Computed values

[r2SCAN with HSE06 band edges] Hf3O3N2 in Cmcm, #63, vacancy on the nitrogen sublattice, in the growth that favours it most (remark: further charges may be stable): formation energy at the VBM for charge state -3 = 16.21 eV
[DFT-r2SCAN] BaSrO2 in R-3m, #166, small electron polaron (remark: no self-trapped carrier was found): polaron self-trapping energy = 0.00 eV
[DFT-r2SCAN] diamond (C), (111) facet, terminated by C over C: specific surface energy = 6.2 J m-2 [experiment: surface energy 5.5 J/m² (diamond, single crystal, (111) face)]
[r2SCAN+rVV10 with HSE06 band edges] BiPS4 in Ibca, Fe on Bi's site, site 8e at 0 0.25 0.11 (remark: further charges may be stable): ε(+3/+2) − E_v = 0.64 eV, E_c − ε(+3/+2) = 1.65 eV, ε(+2/0) − E_v = 0.97 eV, E_c − ε(+2/0) = 1.32 eV, ε(0/-1) − E_v = 1.35 eV, E_c − ε(0/-1) = 0.93 eV
[DFT-r2SCAN] ScRh3B in Pm-3m, #221, neutral vacancy on the rhodium sublattice, Rh-rich: defect formation energy = 1.0 eV
[DFT-HSE06] SnGeO3 in P21/c: calculated E_g (1L) = 3.40 eV
[DD-RSH-CAM] AgCu2PSe4 in I-42m, #121, magnesium substitutional on copper (remark: further charges may be stable): ε(+1/0) − E_v = 1.56 eV, E_c − ε(+1/0) = 0.01 eV
[DFT-r2SCAN] Ti3Si in P42/n, (100) surface, ending in Ti over Si and Ti: mean of the two principal surface stresses (tension positive) = 1.1 N/m
[DD-RSH-CAM] rhombohedral Al4C3 in R-3m, interstitial Al (remark: further charges may be stable): ε(+3/+2) − E_v = 1.12 eV, E_c − ε(+3/+2) = 1.19 eV, ε(+2/+1) − E_v = 1.59 eV, E_c − ε(+2/+1) = 0.72 eV, ε(+1/0) − E_v = 2.30 eV, E_c − ε(+1/0) = 0.02 eV
[r2SCAN+U] (V0.625Ga0.375)2O3 in C2/c, #15, disordered solid solution: cell volume per atom = 10 A^3/atom
[DFT-r2SCAN] Ba4ErRu3O12 in Cm, (010) surface, ending in half a plane of O over half a plane of O and Ba4ErRu3O4, from the bulk band edges (remark: 4f levels left out): ionization energy = 4.8 eV
[r2SCAN with HSE06 band edges] alpha-ZnP2O6 in C2/c, #15, oxygen self-interstitial, in the growth that favours it most (remark: further charges may be stable): formation energy at the VBM for charge state +2 = 1.65 eV, formation energy at the VBM for charge state +1 = 1.90 eV, formation energy at the VBM for charge state 0 = 3.84 eV, formation energy at the VBM for charge state -1 = 7.12 eV, formation energy at the VBM for charge state -2 = 10.37 eV
[DFT-r2SCAN] Ba2ZnB6O12 in P-1, #2: shortest B–O bond length = 1.32 Å, shortest Zn–O bond length = 1.88 Å, shortest Ba–O bond length = 2.67 Å
[DFT-r2SCAN] Pu2C3-type La2C3 (110) surface, terminated by a half-occupied layer of C over C: avg. surface energy γ_s = 0.82 J m-2, mean direction-averaged surface stress (tensile positive) = -0.4 N/m
[r2SCAN with HSE06 band edges] Cu10Te4S13 in Cm, #8, sulfur self-interstitial: unpaired-spin count for q = +2 = 0.00, unpaired-spin count for q = +1 = 1, unpaired-spin count for q = 0 = 0.00, unpaired-spin count for q = -2 = 0.00
[DD-RSH-CAM] NaAgZnF4 in Imma, #74, vacancy on the fluorine sublattice, site 8i at 0.23 0.25 0.04: ε(+1/-1) − E_v = 6.14 eV, E_c − ε(+1/-1) = 1.29 eV
[DFT-r2SCAN] La5Ru3Al2 in I213, (110) surface, ending in Al over Ru and, on the other side, ending in LaAl over La: avg. surface energy γ_s = 1.07 J m-2, mean direction-averaged surface stress (tensile positive) = 0.5 N/m
[DFT-r2SCAN] Ba9Nb10O30 (010) surface in P-1, #2, terminated by NbO2 over BaO, NbO2, BaO, NbO2, BaO, NbO2, BaO, NbO2, BaO, NbO2, BaO, NbO2 and BaO: work function φ = 2.8 eV
[DFT-HSE06] Mg3Se2S in Cc, Mg vacancy, site 4a at 0.02 0.42 0.01: ε(0/-1) − E_v = 1.40 eV, E_c − ε(0/-1) = 2.45 eV, ε(-1/-2) − E_v = 1.78 eV, E_c − ε(-1/-2) = 2.07 eV
[DFT-r2SCAN] Sc4Pd3Cu (110) surface in P4/mmm, #123, terminated by Sc4Pd3Cu over Sc4Pd3Cu: specific surface energy = 1.3 J m-2
[r2SCAN with HSE06 band edges] γ-BiB3O6 in P21/c, F on O's site, site 4e at 0.23 0.58 0.94, in the growth that favours it most: formation energy at the VBM for charge state +1 = -2.28 eV, formation energy at the VBM for charge state 0 = 1.36 eV, formation energy at the VBM for charge state -1 = 5.91 eV
[r2SCAN+U] La5Mo2O12 in P1, (010) surface, ending in O (out of 4 O) over LaMo2O4, from the bulk band edges: ionization energy = 5.3 eV
[DFT-r2SCAN] Zr2Ga3 (010) surface in Fdd2, #43, terminated by a half-occupied layer of Ga over Zr: work function φ = 3.9 eV
[r2SCAN+rVV10 with HSE06 band edges] C13H11ClCuN3 in Cmc21, C vacancy, site 8b at 0.18 0.49 0.23, in equilibrium with the phases into which the crystal would decompose: formation energy at the VBM for charge state 0 = 0.17 eV
[DFT-r2SCAN] β-Nb2C (0001) surface, terminated by C over 3 Nb: work function φ = 4.6 eV
[r2SCAN with HSE06 band edges] half-Heusler TiCoSb in F-43m, #216, vacancy on the titanium sublattice: unpaired-spin count for q = -1 = 3, unpaired-spin count for q = -3 = 1, unpaired-spin count for q = -4 = 0.00
[DFT-r2SCAN] Y3Au (010) surface in Pnma, #62, terminated by Y over YAu: mean of the two principal surface stresses (tension positive) = 0.2 N/m
[DFT-HSE06] wurtzite MgTe (21-30) surface, terminated by MgTe over MgTe, from the bulk band edges: conduction band minimum below the vacuum level = 3.0 eV
[DFT-r2SCAN] Mg2ZnSeS2 (010) surface in Cmc21, #36, terminated by Mg2ZnSeS2 over Mg2ZnSeS2, from the bulk band edges: ionization energy = 6.5 eV
[DFT-r2SCAN] HfRuIrGa (111) surface in F-43m, #216, terminated by a half-occupied layer of Ru over Hf and, on the other side, terminated by a half-occupied layer of Ru over Ga: avg. surface energy γ_s = 2.78 J m-2, mean direction-averaged surface stress (tensile positive) = 2.7 N/m
[r2SCAN+rVV10] C17H14CuN5S in P-1: interlayer d-spacing of the bulk = 3.91 Å, shortest interatomic distance between layers = 2.25 Å
[DFT-r2SCAN] Mg5Si2O8F2 in P21/c, (10-2) surface, ending in F over Mg: specific surface energy = 1.3 J m-2